compound  system  theory  remark  result
thermal ALD of ruthenium films on Ru(0001) from the cyclohexadiene complex Ru(chd)(CO)3 with O3 as the second reactant  doses: 10 Pa for 2 s then 100 Pa for 10 s, with 5 s purges, chd: 1,3-cyclohexadiene  a mean-field microkinetic model on rev-vdW-DF2 (worse than guessing on published processes)  this model missed its lab check; the model has no sink for the precursor's carbon, so any that stays limits growth; by-products leave only because the model's crowding weakens their binding; unlimited, CVD-like growth from an endless supply of gas, with solid C favoured  net growth per cycle of ruthenium at a deposition temperature of 200 °C 960 atoms/nm²; net growth per cycle of ruthenium at a deposition temperature of 300 °C 75000 atoms/nm²; net growth per cycle of ruthenium at a deposition temperature of 400 °C 120000 atoms/nm²
the gas-phase reaction MoO2Br2 + Si(OCH3)(OSiH3)3 → MoO2(CH3O)Br + SiBr(OSiH3)3  second reactant: a molecular model of a methoxy group; surface modeled: silica  ωB97M-V//ωB97X-D3(BJ)  not checked against measurements  reaction enthalpy ΔHr (298 K) 32.1 kJ mol⁻¹; molar Gibbs energy change on reaction at 100 °C and a pressure of 1 bar 28.6 kJ mol⁻¹; molar Gibbs energy change on reaction at 200 °C and a pressure of 1 bar 27.7 kJ mol⁻¹; molar Gibbs energy change on reaction at 300 °C and a pressure of 1 bar 26.7 kJ mol⁻¹; molar Gibbs energy change on reaction at 400 °C and a pressure of 1 bar 25.7 kJ mol⁻¹